Simulation summary

the reaction SiHCl3* → SiHCl2* + Cl* on Co/Si-terminated CoSi(100) precovered with 1.9 (Cp) per nm², 1.56 nm² cell by harmonic transition-state theory on RPBE//rev-vdW-DF2 (remark: any barrier to entering the layer is left out; DFT didn't follow the whole path) -> log10 of the reaction probability per collision from the gas (300 °C, if the layer doesn't block it) -11.0
beta-Si3N4 (P63/m), C on Si's site next to Mg on Si's site, in its lowest form at each charge by r2SCAN (remark: not checked against measurements) -> lowest principal value of the elastic dipole (positive if it expands the crystal) (charge -2, Fermi level at the valence band top) 0.9 eV, middle principal value of the elastic dipole (positive if it expands the crystal) (charge -2, Fermi level at the valence band top) 4.3 eV, highest principal value of the elastic dipole (positive if it expands the crystal) (charge -2, Fermi level at the valence band top) 19.9 eV
Zn7MgSe8 (F-43m), As_Mg, alloy with an ordered atomic arrangement by r2SCAN -> unpaired electrons (charge +2) 1, unpaired electrons (charge +1) 0.0, unpaired electrons (charge 0) 1, unpaired electrons (charge -1) 0.0, local moment on the As atom (charge +2, in its PAW sphere) 0.07 μB, local moment on the As atom (charge 0, in its PAW sphere) 0.35 μB
amorphous HfO2 on amorphous Al2O3, Hf atom (bonded to 1 H at 1.91 Å and 6 O at 2.04 to 2.19 Å; bonded to the added H; 3.3 Å into the amorphous HfO2 from the interface) at interstitial H (charge -1; 3.5 Å into the amorphous HfO2 from the interface) in a stack by HSE06 ΔSCF (remark: atoms' shifts narrowly missed their lab check; one small model of the interface; includes a wider rearrangement of the stack; the frozen core made Hf's shifts 21% too large in test molecules) -> core-level Hf 4f binding-energy shift (relative to the same atom without the defect) -0.57 eV
gaseous GaH(NH2)2, name: diamidohydridogallium by binary-encounter-Bethe (BEB) theory on Hartree-Fock orbitals with an ωB97M-V threshold (remark: this method missed its lab check) -> peak total electron-impact ionization cross section 8.42 Å²
silicon oxidation by aqueous H2O2 in the cluster approximation (Si-Si bond of Si(SiH3)F2-SiH3), no additional explicit waters, 1 M etchant, concerted oxidation by ωB97M-V/SMD//B3LYP-D4 (remark: this method missed its lab check) -> electronic energy of the reactant complex relative to the separated reactants -20.0 kJ/mol, electronic energy of the product complex relative to the separated reactants -584.7 kJ/mol
zinc-blende SiGe (F-43m), Ag on Si's site, an ordered alloy, charge -2, spin 1/2, about C1 symmetry, nucleus: Ge with 3 Si at 2.36 to 2.40 Å and 1 Ag at 2.46 Å, 3.93 Å from the atom with the most spin by HSE06 (remark: the isotropic part lacks core polarization) -> isotropic ⁷³Ge hyperfine coupling a -33.3 MHz, axial ⁷³Ge hyperfine coupling b (A∥ = a + 2b) -4.77 MHz
zincite (zinc monoxide), S_O-v_Zn associate, charge -2, Cs symmetry, local vibrational mode: the 2nd highest of 4 found about its light atoms, in a phonon gap by HSE06 at r2SCAN's lattice (remark: its lab check passed, but had no case like this) -> harmonic wavenumber 345 cm-1
interstitial C near the interface of Al2O3 on 4H-SiC(0001), 5.4 Å into the 4H-SiC from interface 2, the C face, (000-1), of 4H-SiC against Al2O3, bonded to 1 C + 2 Si at charge +2, bonded to 4 Si at charge -2 by HISS (remark: one site in one model; the same calculation in HSE06 missed its lab check) -> transition level above valence band of 4H-SiC (+1/0) 1.77 eV
Si2H6 on Ir(111) precovered with C5HF6O2 (hfac) at 1.9 per nm², 1.61 nm² cell, hfac: hexafluoroacetylacetonate by r2SCAN+rVV10//rev-vdW-DF2 (remark: the same calculation in rev-vdW-DF2 missed its lab check on clean surfaces; an adsorbed state may be short-lived; only a state on top of the layer, and a chemisorbed one may have been missed; it may split as it lands) -> adsorption energy (negative if bound) -0.38 eV
3C-carborundum, Li_Si, charge state -1, 2 unpaired electrons, free-carrier scattering neglected, defect concentration 1 × 10²⁰ cm⁻³ by PBEsol (partly with r2SCAN force constants) + T-matrix and Boltzmann transport (remark: the same calculation in r2SCAN missed its lab check on dopants that give free carriers; the defect's scattering is probably a little low; leaves out scattering by the defect's spin or reorientation; may not be converged in the phonon mesh; rough, as its electronic state depends on the k-points; sensitive to a small gap between the defect's levels) -> lattice thermal conductivity at 300 K (with only the defect's force-constant change) 196 W/(m K)
monoclinic ZrO2 (P21/c), N on O's site next to Ta on Zr's site, charge -1, spin 1/2, on the O site with 4 Zr at a mean 2.21 Å, about C1 symmetry, nucleus: Zr with 6 O at 2.07 to 2.32 Å and 1 N at 2.19 Å, 3.26 Å from the atom with the most spin by PBEsol on HSE06 geometries -> net spin on the atom (in its Voronoi cell) 0.080 electrons